Simulation summary

We ran r2SCAN with HSE06 band edges on a lithium substitutional on strontium ($\mathrm{Li_{Sr}}$) in rhombohedral Ba$_2$SrWO$_6$ in R$\bar{3}$, no. 148 and found that its transition level above valence band (+1/-1) is 1.20 eV and its transition level below conduction band (+1/-1) is 3.24 eV. We ran r²SCAN on a (103) slab of orthorhombic dilithium cuprate in Immm, no. 71 (Li termination above O, from the bulk band edges) and found that its electron affinity is 3.1 eV. When the (001) surface of CaWO4 in P2/c (ending in O over O, from the bulk band edges) is calculated with r²SCAN, the electron affinity is 3.9 eV. When a neutral calcium monovacancy ($\mathrm{V_{Ca}}$) in 1H-CaAlSi (Ca-rich) is calculated with r²SCAN, the formation energy is 2.1 eV. When a scandium substitutional on magnesium ($\mathrm{Sc_{Mg}}$) in anti-La2O3-type Mg$_3$Sb$_2$ (site 1a at 0 0 0) is calculated with HSE06, the transition level above valence band (+1/0) is 0.55 eV and the transition level below conduction band (+1/0) is 0.07 eV. We ran r²SCAN on a (0001) slab of trigonal SrSiTeO$_6$ in P312, no. 149 (half a layer of Sr termination above 3 O, from the bulk band edges) and found that its ionization energy is 4.4 eV. We ran r2SCAN with HSE06 band edges on a niobium substitutional on titanium ($\mathrm{Nb_{Ti}}$) in orthorhombic TiSn$_3$O$_8$ in Immm, no. 71 (remark: further charges may be stable) and found that its emission width at 300 K (hole capture at charge 0) is 0.61 eV. We ran r2SCAN with HSE06 band edges on F on O's site in SrSnO3 in Cmcm (site 4c at 0 0.93 0.25) (remark: further charges may be stable) and found that its unpaired electrons (charge +1) is 0.00 and its unpaired electrons (charge 0) is 1. We ran HSE06 on a zinc monovacancy ($\mathrm{V_{Zn}}$) in rhombohedral MgZnSe$_2$ in R3m, no. 160 (remark: further charges may be stable) and found that its transition level above valence band (+2/0) is 0.68 eV, its transition level below conduction band (+2/0) is 2.09 eV, its transition level above valence band (0/-1) is 1.04 eV, its transition level below conduction band (0/-1) is 1.73 eV, its transition level above valence band (-1/-2) is 1.13 eV and its transition level below conduction band (-1/-2) is 1.63 eV. We ran r2SCAN with HSE06 band edges on a nitrogen substitutional on oxygen ($\mathrm{N_{O}}$) in orthorhombic anhydrous magnesium sulfate in Pnma, no. 62 (site 4c at 0.35 0.25 0.46) and found that its emission width at 300 K (electron capture at charge 0) is 0.97 eV. We ran HSE06 on a (10$\bar{1}$1) slab of rhombohedral Ba$_4$ZrO$_6$ in R$\bar{3}$c, no. 167 (Ba termination above O, from the bulk band edges) and found that its ionization energy is 4.6 eV. We ran r²SCAN on the (111) surface of cubic K2SiF6 in Fm-3m (ending in K over 3 F) and found that its surface energy is 0.1 J/m2.